Calculated properties

Ge4SSe7 (C2), +1% biaxial strain in the (010) plane by r²SCAN => hole conductivity effective mass (directional harmonic mean) 0.544 mₑ, strain energy E$_{s}$ 0.917 meV/atom, direction-averaged in-plane stress σ$_{ip}$ (positive for tension) 0.521 GPa
rhombohedral HgZn$_{4}$S$_{5}$ (No. 160) by PBEsol => hole conductivity effective mass (directional harmonic mean) 0.451 mₑ
α-Rh$_{2}$O$_{3}$, (10$\bar{1}$0) in-plane biaxial strain of +0.5% by revTPSS => hole conductivity effective mass (directional harmonic mean) 2.553 mₑ
trigonal In$_{3}$AlGa$_{2}$N$_{6}$ (No. 157), ε_[0001] = -3%, uniaxial by PBE => hole conductivity effective mass (directional harmonic mean) 0.333 mₑ
orthorhombic Ag$_{2}$TaNbS$_{6}$ (No. 26) by PBE => hole conductivity effective mass (directional harmonic mean) 1.112 mₑ
GaB2N3 (C2/m) by rev-vdW-DF2 (remark: doubtful) => hole conductivity effective mass (directional harmonic mean) 0.812 mₑ
Cd2WMoO8 (P2), +2.4% uniaxial strain along [001] by PBEsol (remark: doubtful) => hole conductivity effective mass (directional harmonic mean) 1.656 mₑ
orthorhombic BaPbO$_{3}$, ε_[100] = +0.5%, uniaxial by GLLB-SC (remark: doubtful) => hole conductivity effective mass (directional harmonic mean) 0.675 mₑ
CdZnSSe (P3m1), -1.5% biaxial strain in the (11-20) plane by LDA => hole conductivity effective mass (directional harmonic mean) 0.292 mₑ, strain energy E$_{s}$ 3.595 meV/atom, direction-averaged in-plane stress σ$_{ip}$ (positive for tension) -1.538 GPa
HfNF (F-43m) by rSCAN (remark: doubtful) => hole conductivity effective mass (directional harmonic mean) 1.329 mₑ
wurtzite BP, (0001) in-plane biaxial strain of +1% by GFN1-xTB (tight binding) => hole conductivity effective mass (directional harmonic mean) 0.285 mₑ, strain energy E$_{s}$ 3.121 meV/atom, direction-averaged in-plane stress σ$_{ip}$ (positive for tension) 4.102 GPa
orthorhombic Mg$_{3}$Cd$_{2}$Zn$_{3}$Te$_{8}$ (No. 35) by PBEsol => hole conductivity effective mass (directional harmonic mean) 0.263 mₑ